[HSE06+D3] CdI₂ [R3̄m, No. 166]: calculated band-gap energy = 3.2 eV; vs measured: CdI2 (phase not stated): band gap = 3.48 eV
[HSE] Sr₂ZnAs₂ [Pmmn, No. 59]: calculated band-gap energy = 0.8 eV
[r²SCAN] Li2CoCrS4 [C2/m]: average volume per atom = 15 A^3/atom
[PBEsol+DMFT at 600 K with a fixed double counting, paramagnetic] Co₆H [C2/m, No. 12], double counting: fixed, kelvin: 600: PM-state E_gap (DMFT) = 0.0 eV, m*/m_band (DMFT) = 2.1, electronic specific heat coefficient γ per formula unit from dynamical mean-field theory = 85.1 mJ/(mol K²), largest screened local moment along one axis from paramagnetic DMFT = 0.8 μB, max. local √⟨m_z²⟩ (DMFT) = 1.62 μB
[r²SCAN] Cs₂LiVO₄ [I4̄, No. 82]: crystal density = 4.46 g/cm^3, formation energy with respect to competing phases = 42 meV atom⁻¹, atomisation energy per atom = 4.78 eV per atom
[r²SCAN] ScVO(BO₃) [Pnma, No. 62]: largest atomic magnetic moment = 2.15 μB, saturation magnetisation μ_0M_s = 0.00 T, energy by which FM order is favored over the best competing order = -34.7 meV per magnetic atom
[GGA-PBE] Ba₂SnSb₄ [P4̄m2, No. 115]: average volume per atom = 36 A^3/atom
[r²SCAN] Sr₂HgF₆ [P6̄2m, No. 189]: average volume per atom = 14 A^3/atom
[r²SCAN] VFeSb [Cmcm, No. 63]: ΔE_f = 0.1 eV per atom
[r²SCAN] Li7Ni2Rh5B4 [C2/m]: average volume per atom = 12 A^3/atom
[r²SCAN] NaCrSe₂ [R3̄m, No. 166]: crystal density = 4.67 g/cm^3, formation energy with respect to competing phases = -95 meV atom⁻¹, atomisation energy per atom = 3.51 eV per atom
[r²SCAN+U+rVV10] LiMnTiI₆ [P312, No. 149]: crystal density = 4.85 g/cm^3, formation energy with respect to competing phases = 36 meV atom⁻¹
[r²SCAN] Ir2FeAl [P4/mmm]: average volume per atom = 14 A^3/atom
[HSE] NaSrAs [P6̄2m, No. 189]: calculated smallest direct band-gap energy E_g,dir = 1.60 eV
[r²SCAN] Cs₂LiInF₆ [Fm3̄m, No. 225]: magnetic moment = 0.0 μB/atom
[r²SCAN] Rb₂Cd₂O₃ [P2₁/c, No. 14]: ΔE_f = -1.3 eV per atom
[G₀W₀@r²SCAN, before the exciton] CsMgAsO₄ [P2₁/c, No. 14]: calculated QP gap E_g (G₀W₀, no e–h interaction) = 7.30 eV
[r²SCAN] LiTl₂ [I4/mmm, No. 139]: magnetic moment = 0.0 μB/atom
[a learned potential, which relaxed it where DFT didn't] VO [C2/m]: average atomic volume at the MLIP-relaxed geometry = 9.77 A^3/atom, formation energy (MLIP relaxation, no DFT) = -2.130 eV per atom, MLIP hull distance at the MLIP-optimized geometry = 25 meV atom⁻¹
[r²SCAN+rVV10] RbAlSb₂ [P2₁, No. 4]: crystal density = 4.20 g/cm^3, atomisation energy per atom = 2.96 eV per atom
[r²SCAN] KHg₄ [Cmcm, No. 63]: average volume per atom = 31 A^3/atom
[r²SCAN+rVV10] CsNaHfCl6 [F-43m]: occupied Cs p-band center = -5.80 eV, energy gap from the top of the Cs p band up to the bottom of the Cl p band = 2.68 eV
[r²SCAN+D4] 2H-WTe₂ [P6₃/mmc, No. 194]: average volume per atom = 27 A^3/atom
[r²SCAN] TaNiP [P6̄2m, No. 189]: magnetic moment = 0.0 μB/atom
[r²SCAN+rVV10] RbCrH₃ [P6₃/mmc, No. 194]: largest atomic magnetic moment = 2.74 μB, saturation magnetisation μ_0M_s = 0.00 T, energy by which FM order is favored over the best competing order = -2 meV per magnetic atom
[r²SCAN+U+rVV10] MnTcO₃ [R3c, No. 161]: ΔE_f = -1.9 eV per atom
[PBE+U] CsCr₂F₆ [C2, No. 5]: crystal density = 3.31 g/cm^3
[r²SCAN] Hf₂NiPt [P2₁/m, No. 11]: crystal density = 14.58 g/cm^3, formation energy with respect to competing phases = 5 meV atom⁻¹, atomisation energy per atom = 6.62 eV per atom, DOS(E_F) = 0.52 per eV per atom
[r²SCAN] Mg₂Ni₃FeO₈ [R3m, No. 160]: average volume per atom = 10 A^3/atom
[HSE06, on r²SCAN+rVV10's cells] Rb2NaLiTe2 [P-4m2]: HSE06 band gap pressure coefficient = 173 meV per GPa, HSE06 hydrostatic gap deformation potential ∂E_g/∂ln V = -3.40 eV
[HSE] ordered RbMgAs₀.₅P₀.₅ [P4mm, No. 99]: calculated smallest direct band-gap energy E_g,dir = 2.18 eV
[r²SCAN] TbAu₂Ga₇ [I4/mmm, No. 139]: ΔE_f = -0.3 eV per atom